DFT results

crystal  space group  method  result
Zn3MgLa2  #164  r2SCAN  electric field gradient (EFG) Vzz at magnesium nuclei 0.33 ×10²¹ V/m²; asymmetry parameter of the electric field gradient at Mg 0.00; magnitude of the Mg quadrupole coupling constant 1.60 MHz; highest-frequency Mg NQR line 0.481 MHz
RbMnF4  P21/c  r2SCAN+U  effective electron mass in the b direction 5.8 m_e; effective electron mass in the c direction 7.5 m_e; conduction-band effective mass along the bc-plane normal 23 m_e
C18H38N4O8  #2  r2SCAN+rVV10 shifted to the HSE06 gap  refractive index at 589 nm at 31° to the c axis 1.54; refractive index at 589 nm in a direction 44° from the a axis 1.60; refractive index at 589 nm in a direction 46° from the a axis 1.66
NpDy2K2Se6  #12  r2SCAN+rVV10  number of electrons in occupied 3p states per K atom 6.0; occupied K 3p band center relative to the valence band maximum -13.09 eV; number of electrons in occupied 5d states per Dy atom 1.8; number of electrons in occupied 6d states per Np atom 2.3; number of electrons in occupied 5f states per Np atom 3.9; occupied Np 5f band center relative to the valence band maximum -0.48 eV
Na2H2P2O6·6H2O  #15  HSE06  calculated energy gap 6.83 eV
AuCu3La2As4  #115  r2SCAN  reflectance at a wavelength of 450 nm 53 %; reflectance at a wavelength of 550 nm 53 %; reflectance at a wavelength of 633 nm 54 %; reflectance at a wavelength of 650 nm 53 %
ZnCo5  #189  r2SCAN  spontaneous magnetization 1.53 T; spin polarization at the Fermi level -50 %
Fe2Rb7O8  #14  r2SCAN+U  formation energy relative to the convex hull 0.0 meV/atom; volumetric mass density 4.02 g/cm3
BaLiSb  #194  r2SCAN+rVV10  shear modulus 26.2 GPa; Young's modulus of elasticity 62.4 GPa; Poisson coefficient 0.19; volumetric mass density 4.66 g/cm3; hydrostatic bulk modulus 33.2 GPa; universal elastic anisotropy (AU) 0.27
Ti3MnO8  #186  r2SCAN+U  spontaneous magnetization 0.27 T
GaZn5Ni6  #10  r2SCAN  shortest Ni–Ga bond length 2.47 angstrom; shortest Ni–Zn bond length 2.48 angstrom
Ta8Pt  Fmmm  r2SCAN  unscreened plasma energy of the conduction electrons 4.41 eV; smallest eigenvalue of the unscreened plasma frequency tensor 4.20 eV; lowest plasmon energy ħω_pl 22.07 eV; −ε1/ε2 at 633 nm 0.28; solar absorptance of an opaque sample 34 %; T_vis of a 10 nm film 18 %
NpNaFr2Cl6  #225  r2SCAN+rVV10  mean atomic volume 32.1 Å3/atom
RbVBP2O9H  #14  r2SCAN+U  Curie point 1.9 K; T_MFA 7.6 K; Curie–Weiss θ 7.6 K; magnon energy bandwidth 4.4 meV
CaRa2SeO6  #225  HSE06  calculated energy gap 3.90 eV
Y4SbTe7  P-4m2  r2SCAN+rVV10  enthalpy of formation -1.36 eV atom⁻¹